- CuAu-I Ga0.5Al0.5As, manganese on the gallium site (Mn(Ga)), ordered compound, μi set to the pure elements: HSE06 (remark: a hybrid suits this metal reservoir poorly; not checked against measurements) formation energy with Fermi level in mid gap -0.06 eV, most stable charge with Fermi level in mid gap -1 e, formation energy with Fermi level at valence band top (charge 0) 0.58 eV, formation energy with Fermi level at valence band top (charge -1) 0.87 eV
- BN [F-43m], C on N's site, in its lowest form at each charge: r2SCAN (remark: not checked against measurements) isotropic principal value of the elastic dipole (positive if it expands the crystal) (charge -1, Fermi level at the valence band top) 5.3 eV
- InGaZnO4 (amorphous), In atom (bonded to 5 O; to 6 O without the defect; 3.76 Å from the defect) at an O vacancy holding one H (charge -1; as H on metal; the missing O was bonded to 3 In and 1 Ga; nearest metals In at 2.1 Å, In at 2.3 Å, Ga at 2.4 Å, In at 2.6 Å and Ga at 3.7 Å): r2SCAN (remark: not checked against measurements; a learned potential made the glass; metals trap two of the electrons, and in HSE06 such forms are almost never as stable as charge +1; without the cell's charged background, about 0.2 eV higher per unit of positive charge; with the core hole its sign may differ) initial-state In 1s binding-energy shift (relative to its element's mean in the defect-free film) -0.10 eV, initial-state In 1s binding-energy shift (relative to the same atom without the defect) -0.01 eV
- zinc blende CdS, interstitial oxygen (O(i)), optimal growth conditions for doping, O at -1.89 eV on a chemical-potential scale where the pure element is 0: r2SCAN with HSE06 band edges (remark: a lower state may be missing; not checked against measurements) formation energy with Fermi level at valence band top (charge +1) 1.40 eV, formation energy with Fermi level at valence band top (charge 0) 2.10 eV, formation energy with Fermi level at valence band top (charge -1) 4.58 eV, formation energy with Fermi level at valence band top (charge -2) 6.11 eV, formation energy with Fermi level in mid gap 2.10 eV
- Ga2Ta3 [P4/mbm], geometry optimized at the r²SCAN level: PBEsol + Boltzmann transport with a constant mean free path (remark: not checked against measurements) transverse orbital magnetoresistance Δρ/ρ (averaged over three axes, with field times mean free path at 100 T nm) 1.3 %, transverse orbital magnetoresistance Δρ/ρ (averaged over three axes, with field times mean free path at 1000 T nm) 36 %, longitudinal orbital magnetoresistance Δρ/ρ (averaged over three axes, with field times mean free path at 100 T nm) 0.31 %, longitudinal orbital magnetoresistance Δρ/ρ (averaged over three axes, with field times mean free path at 1000 T nm) 6.9 %
- Ge-H hydrolysis of Ge(GeH3)2(OH)-H by H2O (Ge cluster model, aqueous), 3 additional explicit water molecules, pure water, direct pathway without an adduct: LC-ωPBE-D3(BJ)/SMD//B3LYP-D4 (remark: this method missed its lab check) Gibbs energy of the reactant complex relative to the separated reactants (25 °C) 11.1 kJ/mol, Gibbs energy of the transition state relative to the separated reactants (Ge-O forms, Ge-H breaks and 3 H transfers, 25 °C) 160.7 kJ/mol, Gibbs energy of the product complex relative to the separated reactants (25 °C) -2.1 kJ/mol
- gas-phase reaction Al(CH3CH(CH3)O)(CH3)2 → Al(CH3)2 + CH3CH(CH3)O: a collision-limit estimate on PBE0-D3(BJ) with Lindemann falloff (remark: not checked against measurements) log10 of an upper bound on the rate constant in s⁻¹ (300 °C, in 100 Pa of N2) -23.2
- cleavage of bromine from surface-bound SiBr2Cl, with SiBrCl and Br both staying adsorbed, on TaSi2(10-12) terminated by silicon: rev-vdW-DF2 Si-Br distance in the transition state (breaking bond) 3.14 Å, magnitude of the transition state's imaginary frequency (rigid slab) 54 cm-1, net Bader charge on the adsorbate in the transition state -0.65 e, zero-point correction to the forward barrier -0.01 eV
- interstitial F in a TiN(001)/m-HfO2(010)/TiN(001) stack with an excess of 7.5 O per nm², separation of 0.6 Å from the electrode's top atomic plane facing interface 1, areal concentration 9.4×10¹³ cm⁻²: r2SCAN (remark: one site in one model; includes a wider rearrangement of the stack; not checked against measurements) formation energy at the electrode's Fermi level (against F2 molecules) -2.72 eV
- SiBr4 on the bare (001) surface of TiSi2 in the C54 structure, associative (non-dissociative) adsorption at 0.64 nm⁻²: rev-vdW-DF2 (remark: not checked against measurements; partly dissociated, with a bond stretched by over 18%; the thin slab distorts; the surface is metastable, as it has a lower form; at best metastable, as a reacted form is lower in r2SCAN+rVV10) adsorption energy (negative if bound) -3.12 eV
- the aqueous cleavage of the Si-N bond of SiF3-NHSiH3 (a cluster model of silicon nitride) by NH3, 3 further explicit waters, etchant at 1 mol/L, associative path: ωB97M-V/SMD//B3LYP-D4 (remark: this method missed its lab check) electronic energy of the fourth transition state relative to the separated reactants (Si-N breaks) -81.4 kJ/mol, electronic energy of the product complex relative to the separated reactants -118.5 kJ/mol
- amorphous SiO2 with 4.1 OH per nm², reaction O-[C3H9Si]* + WCl5 → O-WCl4* + [C3H9Si]Cl at a full inhibitor layer of (dimethylamino)trimethylsilane (bound by SiMe3(NMe2) + H* → SiC3H9* + C2H7N; 2.8 per nm²), 1.45 nm² cell: r2SCAN+rVV10 (remark: not checked against measurements; one patch of a glass that a learned potential made; the slab has a lower form) transition-state energy (relative to the separated reactants) 1.35 eV, activation barrier (from the adsorbed state) 1.92 eV, reaction energy (from the separated reactants to the adsorbed products) 0.49 eV, reaction energy (from the separated reactants to the separated products) 0.03 eV
- bond-breaking step that turns adsorbed Al(CH3)2Cl into adsorbed Al(CH3)2 plus chlorine adatom on Al/Rh-terminated RhAl(110): rev-vdW-DF2 (remark: this method missed its lab check) activation barrier from the adsorbed reactant 0.09 eV, energy of the transition state relative to the gas-phase reactant -1.53 eV
- beta-Ga2O3, lithium on the gallium site (Li(Ga)), ground-state structure at each charge state q: DD-r2SCAN (remark: not checked against measurements) relaxation volume (charge -2, Fermi level at the valence band top) 3.2 Å³, relaxation volume (charge -2, Fermi level at the conduction band bottom) -11.2 Å³, slope of the formation energy with tensile biaxial strain in the (001) plane (charge -2, Fermi level at the valence band top) -66 meV/%, slope of the formation energy with tensile strain under uniaxial stress along [100] (charge -2, Fermi level at the valence band top) -5 meV/%
- hydroxylated m-ZrO2(-111) slab carrying 4.5 bridging OH per nm², full inhibitor layer of aniline (bound by aniline + OH* → C6H6N* + H2O), surface cell area 1.33 nm², 2.3 molecules nm⁻²: HSE06-D3(BJ)//r2SCAN+rVV10 (remark: r2SCAN+rVV10 missed its lab check on layers' densities and losses) mean reaction energy per molecule -0.26 eV, reaction energy of putting back the most weakly held molecule -0.28 eV
- In-Ga-Zn oxide (amorphous, 2:1:1 metal atomic ratio), O atom (bonded to 2 In and 1 Ga; 2.41 Å from the defect) at interstitial H (charge -1; as H on metal; nearest metals Ga at 1.5 Å, In at 2.3 Å, In at 2.9 Å, In at 3.1 Å and In at 3.3 Å): r2SCAN (remark: such values missed their lab check; a learned potential made the glass; usually not the lowest form at this charge; includes a lasting rearrangement of the glass) quadrupole coupling C_Q of ¹⁷O 5.96 MHz, field-gradient asymmetry η 0.16